formula  space group  case  method  remark  result
ilmenite-type lithium niobate  R-3  -  r2SCAN meta-GGA  -  hole effective mass (harmonic mean over directions) 1.819 m0
RbSn4P3O12  F-43c  -  r2SCAN meta-GGA  -  hole effective mass (harmonic mean over directions) 2.450 m0
chromium silicon telluride (CrSiTe3)  R-3  -  DFT-LDA  doubtful: the gap is so narrow that the bands may be inverted  hole effective mass (harmonic mean over directions) 0.679 m0
GeO4Sn  I-4m2  -  WC  -  hole effective mass (harmonic mean over directions) 2.968 m0
scandium chloride (ScCl3)  R-3  nanosheet, 2 ML  vdW-DF-C09  doubtful  hole effective mass (harmonic mean over directions) 1.500 m0
Cs3KBr4  Im-3m  -  DFT (PBE)  -  hole effective mass (harmonic mean over directions) 1.778 m0; Hill shear modulus 6.83 GPa; Young's modulus (Voigt–Reuss–Hill average) 17.43 GPa; Γ-point frequency of the computational cell's topmost phonon branch 79.67 cm⁻¹; VRH Poisson's ratio 0.276; polycrystalline longitudinal sound velocity 2.381 km/s
CdSe3Te3Zn5  Cm  -  GLLB-SC  -  hole effective mass (harmonic mean over directions) 0.283 m0
lithium thiogallate (LiGaS2)  P-3m1  -  DFT (PBEsol)  -  hole effective mass (harmonic mean over directions) 0.517 m0; Hill shear modulus 35.30 GPa; Young's modulus (Voigt–Reuss–Hill average) 89.52 GPa; elastic stiffness coefficient c11 145.2 GPa; elastic stiffness coefficient c12 55.40 GPa
Cl3Cs2F3Pt  Fmm2  -  DFT (PBEsol)  doubtful  hole effective mass (harmonic mean over directions) 2.715 m0
TaVW2O11  R3m  -  r2SCAN+rVV10  doubtful  hole effective mass (harmonic mean over directions) 2.591 m0
GaB5Sb2As4  Cm  -  r2SCAN meta-GGA  -  hole effective mass (harmonic mean over directions) 0.238 m0; excess enthalpy over a mechanical mixture of Cm GaB5As6 and Cm GaB5Sb6 48.02 meV per atom
magnesium indium selenide (MgIn2Se4)  R-3m  nanosheet, 1L nanosheet  PBEsol+D3  -  hole effective mass (harmonic mean over directions) 1.086 m0
O4Sc2Zn  Fd-3m  -  DFT (PBEsol)  -  hole effective mass (harmonic mean over directions) 0.930 m0
elpasolite cesium silver antimony chloride  -  -  r2SCAN meta-GGA  -  hole effective mass (harmonic mean over directions) 0.415 m0
Na2NbO6Ta  R3  -  DFT (PBE)  doubtful  hole effective mass (harmonic mean over directions) 2.618 m0
alpha-germanium monosulfide  -  nanosheet, 1L nanosheet  DFT-LDA  -  hole effective mass (harmonic mean over directions) 0.318 m0